Simulation summary

Within transition-state theory on optB88-vdW//r²SCAN+rVV10, the reaction SiMe3(NMe2) → SiMe3* + NMe2* (SiMe3(NMe2) = (dimethylamino)trimethylsilane) on amorphous Al₂O₃ with 7.2 OH/nm² (in-plane cell area 1.11 nm², pressure of the gas 10 Pa) (remark: r2SCAN+rVV10 missed its lab check on sticking probabilities; one patch of a glass that a learned potential made; the product can fall back, so it assumes a further step that takes 1 s; the slab has a lower form; with estimated vibrations) is found to have a log₁₀ of the net reaction rate per surface site (s⁻¹) at 150 °C, side reactions ignored of -14.9, a log₁₀ of the net reaction rate per surface site (s⁻¹) at 250 °C, side reactions ignored of -15.1, a log₁₀ of the net reaction rate per surface site (s⁻¹) at 350 °C, side reactions ignored of -15.2 and a log₁₀ of the net reaction rate per surface site (s⁻¹) at 450 °C, side reactions ignored of -15.3. AlH(CH₃)₂I/γ-TiAl(110) (Al-terminated) was studied in optB88-vdW//rev-vdW-DF2 (remark: the same calculation in rev-vdW-DF2 missed its lab check; an adsorbate has partly split; some starts fell apart, so it may be short-lived), where its formation energy referenced to solid Al and gas-phase CH₄, HI and H₂ equals -1.34 eV. (B + F)-doped rutile TiO₂ (8-f.u. cell, 1 Ti replaced with B, 1 O replaced with F) (minimum-energy configuration among those tried, relaxed to σ = 0, SG P1, ideal rutile axes a ≤ b, one domain, 0 K, constant strain) was studied in LDA (remark: the same calculation in r2SCAN+rVV10 missed its lab check; the cell is polar, so this may be a frozen ferroelectric's response; undoped rutile TiO2 comes out much too soft), where its avg. static dielectric constant κ equals 70.3, its a-axis static dielectric constant equals 70.2, its static relative permittivity along the b axis equals 73.9 and its zero-frequency relative permittivity for E ∥ c equals 66.7. the wet-etch step in which aqueous H₂PO₄⁻ breaks the Ti-O bond of the TiO₂ cluster model Ti(OH)₃-OTi(OH)₃ (pathway with the entering group first bound to the metal, at 1 M etchant with 3 more explicit waters) was studied in ωB97M-V/SMD//B3LYP-D4 (remark: this method missed its lab check; includes the metal's uptake of water; the metal may hold too few waters; forms with a further bridge, which can be much lower, were left out), where its free energy of the pre-reaction complex with respect to the isolated reactants at 25 °C equals -4.6 kJ mol⁻¹, its Gibbs free energy change at 25 °C from the separated reactants to transition state 1 (Ti-O bond-forming step) equals 0.3 kJ mol⁻¹, its ΔG(INT1) at 25 °C relative to separated reactants (scissile bond intact, incoming non-water ligand coordinated to the metal) equals -21.3 kJ mol⁻¹, its ΔG‡(TS2) with respect to the separated reactants for Ti–O bond formation at 25 °C equals -16.2 kJ mol⁻¹, its Gibbs free energy of the second intermediate (bond intact, new non-water ligand on the metal) relative to the separated reactants at 25 °C equals -43.6 kJ mol⁻¹ and its Gibbs free energy of TS3 (2 H transfers) relative to the separated reactants at 25 °C equals 16.7 kJ mol⁻¹. A Ta atom (bonded to 5 F, and to O of the surface) of intact adsorbed TaF5 on silanol-terminated SiO₂ (α-cristobalite, (101) face) with 4.9 single ≡Si–OH sites per nm² (areal coverage of 0.61 per square nanometer) was studied in PBEsol ΔSCF on r²SCAN+rVV10 geometries (remark: not checked against measurements; less sure, as electrons probably drifted into a level that the hole pulls down; less sure for a transition metal in a compound), where its Ta 4f7/2 CLS relative to Ta coordinated to 5 F in an isolated TaF₅ molecule equals -1.39 eV. an isolated neutral Si–Tl atom pair (lowest potential curve found, separated-atom asymptote set to zero) was studied in scalar-relativistic LDA (remark: not checked against measurements; lacks spin-orbit coupling, which matters here), where its pair potential V(r) at r = 1 Å equals 133.3 eV, its pair potential V(r) at r = 1.1 Å equals 84.54 eV, its pair potential V(r) at r = 1.2 Å equals 54.34 eV, its pair potential V(r) at r = 1.3 Å equals 35.11 eV, its pair potential V(r) at r = 1.4 Å equals 22.54 eV and its pair potential V(r) at r = 1.5 Å equals 14.16 eV. Within HSE06, wurtzite-type Al₀.₆₇Sc₀.₃₃N containing Ge at 18.8% of cation sites and charge-balancing cation vacancies at 6.25% of cation sites (fully relaxed Al₂₀Sc₁₆Ge₉N₄₈ supercell, one special quasi-random structure) (remark: the same calculation in r2SCAN+rVV10 missed its lab check) is found to have a high-frequency relative permittivity ε_∞ perpendicular to c of 4.96 and an ion-clamped dielectric constant parallel to c of 5.10. Within r2SCAN, V_Zr-V_Si divacancy in ZrSi (Cmcm) (remark: this method missed its lab check on diffusion in compounds) is found to have an effective E_f of the defect in stoichiometric material at 300 °C of 3.89 eV. Within r²SCAN+rVV10//rev-vdW-DF2, Al(CH3)2 adsorbed on Al-terminated θ-CuAl2(001) precovered with 2.2 acac per nm² (1.83 nm² cell, acac: acetylacetonate) (remark: the same calculation in rev-vdW-DF2 missed its lab check on clean surfaces; the surface itself rearranges; the layer has a lower arrangement that the search missed; the clean surface's cell may differ in width) is found to have an adsorption energy relative to that on the clean surface (positive = destabilized) of -0.02 eV. An O atom (bonded to 2 In and 2 Zn; 2.89 Å from the defect) at an O vacancy (charge 0; the missing O was bonded to 3 In and 1 Zn; nearest metals Zn at 1.7 Å, In at 2.1 Å, In at 2.1 Å, In at 2.6 Å and In at 3.5 Å) in amorphous In-Ga-Zn oxide (In:Ga:Zn = 2:1:1) was studied in LAK on r²SCAN geometries (remark: such values missed their lab check; a learned potential made the glass), where its ¹⁷O quadrupolar coupling constant C_Q equals 1.49 MHz. Within transition-state theory on r²SCAN+rVV10, the reaction Ru(tmm)(CO)3 → Ru(tmm)(CO)2* + CO* (Ru(tmm)(CO)3 = tricarbonyl(trimethylenemethane)ruthenium) at a full inhibitor layer of CF3COOH (bound by CF3COOH → C2O2F3* + ½ H2; 5.6 per nm²), less one molecule per cell, on TiN(100) (clean surface) (in-plane cell area 1.78 nm², pressure of the gas 10 Pa) (remark: not checked against measurements; from a constrained structure, not a true saddle; its electronic state is in doubt; the product can fall back, so it assumes a further step that takes 1 s; with estimated vibrations) is found to have a log₁₀ of the net reaction rate per surface site (s⁻¹) at 150 °C, side reactions ignored of -17.1, a log₁₀ of the net reaction rate per surface site (s⁻¹) at 250 °C, side reactions ignored of -16.4 and a log₁₀ of the net reaction rate per surface site (s⁻¹) at 350 °C, side reactions ignored of -15.9. Within LAK, O interstitial in an O-enriched TiN(001)/a-Al₂O₃/TiN(001) stack (+5.2 O/nm²) (depth in electrode 3.2 Å (from interface 1), sheet density 8.6×10¹³ cm⁻²) (remark: one site in one model; only its sign was checked against measurements) is found to have a change in n-type Schottky barrier height, ΔSBH_n (positive with rising EWF) of -0.06 eV.